Calculated properties

Q: What does DD-PBE0 on HSE06 geometries give for P on Si's site in beta-Si3N4 (P63/m) (charge 0, spin 1/2, about C1 symmetry, nucleus: Si with 4 N at 1.72 to 1.74 Å, 3.15 Å from the atom with the most spin) (remark: this charge is never the stable one)?
A: The Voronoi spin population of the atom is 0.039 electrons.

Q: What does DD-PBE0 on HSE06 geometries give for a defect pair of B at a substitutional site and S at a substitutional site in Si (charge 0, spin 1/2, about C3v symmetry, nucleus: Si with 4 Si at 2.35 to 2.36 Å, 5.58 Å from the atom with the most spin, mean of 3 alike) (remark: probably depends on the cell's size)?
A: The Voronoi spin population of the atom is 0.011 electrons.